DFT results

ZnHgCd₂Se₃S [Pmm2] (-1.2% biaxial strain in the (001) plane) was studied in Stillinger-Weber (force field), where its lowest optical-branch frequency at the BZ center (negative for an imaginary mode) equals 62.87 1/cm.
In4N2AsSb [Pmm2] was studied in HSE, where its vt (polycrystal) equals 2.152 km/s and its θD from the mean sound velocity equals 255.0 K.
Al₃ZnTi₂ [P6₃/mmc] was studied in PET-OMAD-S (machine-learned potential), where its bulk elastic modulus equals 112 GPa.
NbTaSr₂F₁₄ [Pm] was studied in r²SCAN, where its lowest optical-branch frequency at the BZ center (negative for an imaginary mode) equals 45.28 1/cm, its mean clamped-ion dielectric constant equals 2.434 and its orientationally averaged refractive index in the long-wavelength limit equals 1.560.